* Zr$_2$TaFe in No. 99, (110) slab, 6.6 Å thick: LDA WF 3.66 eV
* In$_2$AlSb$_3$ in No. 59, (001) slab, 10.5 Å thick: HSE WF 4.29 eV
* LaCo$_2$Ga$_5$ in No. 71, (100) slab, 6.0 Å thick: LDA WF 4.33 eV
* CrZrTaC3 in Imm2, (010) surface, 6.7 Å film: GGA-PBEsol WF 3.81 eV
* VW8 in I4/mmm, (110) surface, 19.9 Å film: HSE WF 4.89 eV
* Y$_4$NbN$_5$ in No. 79, (110) slab, 10.6 Å thick: HSE WF 2.18 eV
* Fe$_3$SnGe, (10$\bar{1}$1)-oriented slab, around 8 Å in thickness, indices relative to the ordered structure's axes: mBEEF WF 4.72 eV
* BaMg$_3$ in No. 194, (0001) slab, 10.7 Å thick: GGA-PBEsol WF 3.14 eV
* ZrTi2In5 in I4/mmm, (100) surface, 8.5 Å film: HSEsol WF 4.33 eV
* HfZrTiS6, Cl substituting for S (next to 2 Hf and 1 Zr) in a sheet, 8.33% Cl: LDA+SOC (remark: doubtful) WF 5.57 eV
* TaRh2 in Cmcm, (001) surface, 9.7 Å film: r²SCAN WF 4.63 eV
* ZrNiAuAl in No. 164, (10$\bar{1}$0) slab, 7.4 Å thick: r²SCAN WF 3.96 eV
* Ba$_4$PtP in No. 15, (001) slab, 6.3 Å thick: r²SCAN WF 2.29 eV
* La$_3$Pt$_3$Ni in No. 44, (100) slab, 6.0 Å thick: r²SCAN WF 3.47 eV
* ordered Ba$_{0.5}$Sr$_{0.5}$F, (11$\bar{2}$0)-oriented slab, ca. 9 Å thick, in the ordered crystal's own setting, outermost Ba sites occupied by Mg: r²SCAN WF 2.47 eV
* Pt$_3$Ag$_2$ in No. 166, (10$\bar{1}$1) slab, 4.8 Å thick: HSE WF 5.22 eV